Simulation summary

At the DFT (r2SCAN) level, Al1 B12 C2 (space group Cm) shows a rms displacement along one axis at 298 K (Al) of 0.068 Å, a rms displacement along one axis at 298 K (B) of 0.057 Å and a rms displacement along one axis at 298 K (C) of 0.056 Å.
At the DFT (r2SCAN) level, BaCu9Si4 (space group I4/mcm) shows a rms displacement along one axis at 298 K (Ba) of 0.070 Å, a rms displacement along one axis at 298 K (Cu) of 0.081 Å and a rms displacement along one axis at 298 K (Si) of 0.076 Å.
According to DFT (r2SCAN), CuAl2CrTi2S8 (space group Cm) has a rms displacement along one axis at 298 K (Cu) of 0.096 Å, a rms displacement along one axis at 298 K (Al) of 0.085 Å, a rms displacement along one axis at 298 K (Cr) of 0.078 Å, a rms displacement along one axis at 298 K (Ti) of 0.084 Å and a rms displacement along one axis at 298 K (S) of 0.081 Å.
At the DFT (r2SCAN) level, RhSbS (space group Pca21) shows a rms displacement along one axis at 298 K (Rh) of 0.058 Å, a rms displacement along one axis at 298 K (Sb) of 0.061 Å and a rms displacement along one axis at 298 K (S) of 0.066 Å.
According to r2SCAN+rVV10, rubidium magnesium sulfide (Rb6MgS4) (space group P63mc) has a rms displacement along one axis at 298 K (Rb) of 0.156 Å, a rms displacement along one axis at 298 K (Mg) of 0.119 Å and a rms displacement along one axis at 298 K (S) of 0.134 Å.
At the DFT (r2SCAN) level, TiW3 (space group Immm) shows a rms displacement along one axis at 298 K (Ti) of 0.059 Å and a rms displacement along one axis at 298 K (W) of 0.051 Å.
At the r2SCAN+rVV10 level, NaAcS2 (space group I41/amd) shows a rms displacement along one axis at 298 K (Na) of 0.163 Å, a rms displacement along one axis at 298 K (Ac) of 0.091 Å and a rms displacement along one axis at 298 K (S) of 0.109 Å.
At the DFT (r2SCAN) level, nickel gold fluoride (NiAuF) (space group Pmn21) shows a rms displacement along one axis at 298 K (Ni) of 0.093 Å, a rms displacement along one axis at 298 K (Au) of 0.093 Å and a rms displacement along one axis at 298 K (F) of 0.110 Å.
At the DFT (r2SCAN) level, Ti4GeC3 (space group P63/mmc) shows a rms displacement along one axis at 298 K (Ti) of 0.052 Å, a rms displacement along one axis at 298 K (Ge) of 0.084 Å and a rms displacement along one axis at 298 K (C) of 0.059 Å.
At the r2SCAN+U level, strontium manganese oxide (Sr3Mn2O6) (space group R-3c) shows a rms displacement along one axis at 298 K (Sr) of 0.072 Å, a rms displacement along one axis at 298 K (Mn) of 0.067 Å and a rms displacement along one axis at 298 K (O) of 0.079 Å.
According to r2SCAN+U, cubic CaMn7O12 has a rms displacement along one axis at 298 K (Ca) of 0.094 Å, a rms displacement along one axis at 298 K (Mn) of 0.070 Å and a rms displacement along one axis at 298 K (O) of 0.083 Å.
At the DFT (r2SCAN) level, trinickel phosphide (space group Cmcm) shows a rms displacement along one axis at 298 K (Ni) of 0.072 Å and a rms displacement along one axis at 298 K (P) of 0.067 Å.
According to DFT (r2SCAN), calcium zinc hafnium sulfide (Ca2ZnHfS5) (space group Cmc21) has a rms displacement along one axis at 298 K (Ca) of 0.116 Å, a rms displacement along one axis at 298 K (Zn) of 0.118 Å, a rms displacement along one axis at 298 K (Hf) of 0.091 Å and a rms displacement along one axis at 298 K (S) of 0.094 Å.
At the DFT (r2SCAN) level, strontium hafnium tungsten oxide (SrHfWO6) (space group P-31c) shows a rms displacement along one axis at 298 K (Sr) of 0.097 Å, a rms displacement along one axis at 298 K (Hf) of 0.086 Å, a rms displacement along one axis at 298 K (W) of 0.078 Å and a rms displacement along one axis at 298 K (O) of 0.097 Å.
At the r2SCAN+U level, Mn2(AsO4)(OH) (space group Pnnm) shows a rms displacement along one axis at 298 K (Mn) of 0.095 Å, a rms displacement along one axis at 298 K (H) of 0.174 Å, a rms displacement along one axis at 298 K (As) of 0.078 Å and a rms displacement along one axis at 298 K (O) of 0.109 Å.
At the r2SCAN+rVV10 level, Ga2 Mg1 Se2 Te2 (space group P1) shows a rms displacement along one axis at 298 K (Mg) of 0.128 Å, a rms displacement along one axis at 298 K (Ga) of 0.115 Å, a rms displacement along one axis at 298 K (Te) of 0.114 Å and a rms displacement along one axis at 298 K (Se) of 0.115 Å.
According to r2SCAN+rVV10, wurtzite indium monoantimonide has a rms displacement along one axis at 298 K (In) of 0.127 Å and a rms displacement along one axis at 298 K (Sb) of 0.117 Å.
At the DFT (r2SCAN) level, erbium platinum silicide (ErPt2Si2) (space group P4/nmm) shows a rms displacement along one axis at 298 K (Er) of 0.081 Å, a rms displacement along one axis at 298 K (Pt) of 0.079 Å and a rms displacement along one axis at 298 K (Si) of 0.079 Å.
According to r2SCAN+rVV10, Al1 Ge1 Se3 (space group P-31m) has a rms displacement along one axis at 298 K (Al) of 0.111 Å, a rms displacement along one axis at 298 K (Ge) of 0.101 Å and a rms displacement along one axis at 298 K (Se) of 0.103 Å.
According to DFT (r2SCAN), Ac1 O2 Se1 Y1 (space group P4mm) has a rms displacement along one axis at 298 K (Y) of 0.078 Å, a rms displacement along one axis at 298 K (Ac) of 0.080 Å, a rms displacement along one axis at 298 K (O) of 0.090 Å and a rms displacement along one axis at 298 K (Se) of 0.099 Å.
At the DFT (r2SCAN) level, orthorhombic CoSe2 (space group Pnnm) shows a rms displacement along one axis at 298 K (Co) of 0.071 Å and a rms displacement along one axis at 298 K (Se) of 0.072 Å.
At the DFT (r2SCAN) level, magnesium dinitrate (space group Pa-3) shows a rms displacement along one axis at 298 K (Mg) of 0.111 Å, a rms displacement along one axis at 298 K (N) of 0.110 Å and a rms displacement along one axis at 298 K (O) of 0.137 Å.
According to DFT (r2SCAN), As4 Ge1 Si1 Zn2 (space group I-42m) has a rms displacement along one axis at 298 K (Zn) of 0.102 Å, a rms displacement along one axis at 298 K (Ge) of 0.086 Å, a rms displacement along one axis at 298 K (Si) of 0.085 Å and a rms displacement along one axis at 298 K (As) of 0.086 Å.
At the r2SCAN+rVV10 level, I-copper tungsten sulfide (space group I-42m) shows a rms displacement along one axis at 298 K (Cu) of 0.124 Å, a rms displacement along one axis at 298 K (W) of 0.090 Å and a rms displacement along one axis at 298 K (S) of 0.115 Å.
At the DFT (r2SCAN) level, sodium metaborate (space group R-3c) shows a rms displacement along one axis at 298 K (Na) of 0.124 Å, a rms displacement along one axis at 298 K (B) of 0.099 Å and a rms displacement along one axis at 298 K (O) of 0.116 Å.
At the DFT (r2SCAN) level, Sr2LuRuO6 double perovskite shows a rms displacement along one axis at 298 K (Sr) of 0.087 Å, a rms displacement along one axis at 298 K (Lu) of 0.060 Å, a rms displacement along one axis at 298 K (Ru) of 0.052 Å and a rms displacement along one axis at 298 K (O) of 0.088 Å.
At the DFT (r2SCAN) level, strontium gallium ruthenium oxide (Sr6Ga2RuO12) (space group C2/m) shows a rms displacement along one axis at 298 K (Sr) of 0.081 Å, a rms displacement along one axis at 298 K (Ga) of 0.063 Å, a rms displacement along one axis at 298 K (Ru) of 0.058 Å and a rms displacement along one axis at 298 K (O) of 0.091 Å.
At the DFT (r2SCAN) level, Cs2CrO4 (space group Pnma) shows a rms displacement along one axis at 298 K (Cs) of 0.148 Å, a rms displacement along one axis at 298 K (Cr) of 0.121 Å and a rms displacement along one axis at 298 K (O) of 0.168 Å.
According to DFT (r2SCAN), P1 Sb1 Zr2 (space group P63/mmc) has a rms displacement along one axis at 298 K (Zr) of 0.067 Å, a rms displacement along one axis at 298 K (Sb) of 0.068 Å and a rms displacement along one axis at 298 K (P) of 0.067 Å.
According to DFT (r2SCAN), Ge1 Mg2 N4 Si1 (space group Pmn21) has a rms displacement along one axis at 298 K (Mg) of 0.068 Å, a rms displacement along one axis at 298 K (Ge) of 0.054 Å, a rms displacement along one axis at 298 K (Si) of 0.054 Å and a rms displacement along one axis at 298 K (N) of 0.063 Å.
At the DFT (r2SCAN) level, AgMgF6 (space group P-1) shows a rms displacement along one axis at 298 K (Ag) of 0.083 Å, a rms displacement along one axis at 298 K (Mg) of 0.097 Å and a rms displacement along one axis at 298 K (F) of 0.120 Å.
According to DFT (r2SCAN), Ag2In2GeS6 (space group Cc) has a rms displacement along one axis at 298 K (Ag) of 0.183 Å, a rms displacement along one axis at 298 K (In) of 0.122 Å, a rms displacement along one axis at 298 K (Ge) of 0.102 Å and a rms displacement along one axis at 298 K (S) of 0.125 Å.